First-principles data

Mg2SeS [I-42d] was studied in r2SCAN meta-GGA (remark: signs depend on the cell's orientation), where its linear electro-optic coefficient r41 equals -0.09 pm/V and its linear electro-optic coefficient r63 equals -0.09 pm/V.
Within r2SCAN + spin-orbit coupling, IrRu5V2 [Amm2] is found to have a magnetocrystalline anisotropy energy of 0.17 meV per magnetic atom.
Within r2SCAN+rVV10 with HSE06 band edges, the R-3m Bi2Te2S (0001)/Cmcm DyCl3 (010) interface (remark: 4f levels left out; this method missed its lab check) is found to have a conduction-band offset (film minus the substrate) of -1.63 eV.
Within r2SCAN meta-GGA, CsCl-type SmTl is found to have a ΔE_f of -0.49 eV atom⁻¹.
Within r2SCAN meta-GGA, CuMoPd4 [Pmmm] is found to have a single-crystal elastic constant C55 of 7.5 GPa.
Within r2SCAN meta-GGA, La3CoTe [P63/m] is found to have a spin-wave stiffness of 668 meV Å² and an exchange stiffness of 5.2 pJ/m.
Within r2SCAN+rVV10 with HSE06 band edges, P-3m1 CaZn2P2(0001) on R-3m TlBiS2(0001) (remark: this method missed its lab check) is found to have a valence-band offset (film minus the substrate) of -0.07 eV and a conduction-band offset (film minus the substrate) of 1.19 eV.
Within r2SCAN + spin-orbit coupling, GaRu3Y2 [R-3m] is found to have a MCA constant of 0.45 MJ/m³, a magnetocrystalline anisotropy energy of 0.10 meV per magnetic atom, a magnetocrystalline anisotropy field μ₀H_A of 5.2 T, a hardness parameter κ of 3.45 and an upper limit of the energy product of 9 kJ/m³.
Within r2SCAN meta-GGA, Ca2Ir2Si [C2/c] is found to have an Ir quadrupolar coupling constant C_Q (absolute value) of 709 MHz and a highest pure quadrupole resonance frequency of iridium of 369 MHz.
Within r2SCAN meta-GGA, AtEuF5Pb2 [P4/nmm] is found to have a spin polarization P at the Fermi energy of 99 %.
AlBe4Np2Si3 [P-4m2] was studied in r2SCAN meta-GGA, where its energy above the hull (EAH) equals 4 meV atom⁻¹.
O vacancy in LaVO4 [P21/c] (site 4e at 0.39 0.22 0.12) was studied in HSE06 hybrid DFT (remark: further charges may be stable), where its E(0/+) - E_VBM equals 3.49 eV and its E_CBM - E(0/+) equals 1.66 eV.
zinc silicon diarsenide (ZnSiAs2) [R3m] was studied in r2SCAN meta-GGA, where its √⟨u_c²⟩ of Zn at 298 K equals 0.118 Å, its square root of the mean-square displacement (MSD) of Zn along an axis normal to c at 298 K equals 0.115 Å, its √⟨u_c²⟩ of Si at 298 K equals 0.094 Å, its square root of the mean-square displacement (MSD) of Si along an axis normal to c at 298 K equals 0.092 Å, its √⟨u_c²⟩ of As at 298 K equals 0.092 Å and its square root of the mean-square displacement (MSD) of As along an axis normal to c at 298 K equals 0.098 Å.
Within r2SCAN meta-GGA, IrLa4Ni [C2/m] is found to have an electric field gradient V_zz at Ni of -1.42 ×10²¹ V/m², a quadrupole asymmetry parameter for nickel of 0.23, a Ni quadrupolar coupling constant C_Q (absolute value) of 5.57 MHz, a highest pure quadrupole resonance frequency of nickel of 2.81 MHz, an electric field gradient V_zz at Ir of -8.86 ×10²¹ V/m² and a quadrupole asymmetry parameter for iridium of 0.34.
Within r2SCAN+rVV10 with HSE06 band edges, F on the O site in antiperovskite OSnSr3 [Pm-3m] (at the chemical potential limit most favorable to the defect) (remark: further charges may be stable) is found to have a defect formation energy E^f for a mid-gap Fermi level of 0.28 eV.
CN [Pnnm] was studied in r2SCAN meta-GGA, where its electron polaron mass equals 1.1 mₑ.
Within r2SCAN + spin-orbit coupling, C14H12MnN2O6 [P21/c] is found to have a MCA constant of 0.0086 MJ/m³ and a magnetocrystalline anisotropy energy of 0.019 meV per magnetic atom.
Within r2SCAN meta-GGA, IrNiVW [Pmmm] is found to have an electric field gradient V_zz at Ir of -11.8 ×10²¹ V/m² and a quadrupole asymmetry parameter for iridium of 0.58.
Hf2IrRh [Cmcm] was studied in r2SCAN meta-GGA, where its electric field gradient V_zz at Ir equals 15.1 ×10²¹ V/m², its quadrupole asymmetry parameter for iridium equals 0.95, its Ir quadrupolar coupling constant C_Q (absolute value) equals 297 MHz and its highest pure quadrupole resonance frequency of iridium equals 169 MHz.
Within r2SCAN meta-GGA, cubic Laves phase Fe2Gd is found to have an energy above the hull (EAH) of 8 meV atom⁻¹.
Within r2SCAN + spin-orbit coupling, Ba2FeO6Y [Fm-3m] is found to have a MCA constant of 0.0080 MJ/m³ and a magnetocrystalline anisotropy energy of 0.0069 meV per magnetic atom.
Within r2SCAN+rVV10, R-3c LaAlO3 (0001) covered by Pbcn W2C (010) is found to have a minimum interfacial distance of 2.10 Å and an interface dipole potential of 2.14 eV.
Ba3NiSr [Cc] was studied in r2SCAN+rVV10, where its Ni quadrupolar coupling constant C_Q (absolute value) equals 7.05 MHz and its highest pure quadrupole resonance frequency of nickel equals 3.59 MHz.
Fe2Ni8Sn [C2/m] was studied in r2SCAN + spin-orbit coupling, where its Fe orbital moment for magnetization along the b axis equals 0.053 Bohr magnetons and its Fe orbital moment for magnetization along [−0.35 0 1] equals 0.054 Bohr magnetons.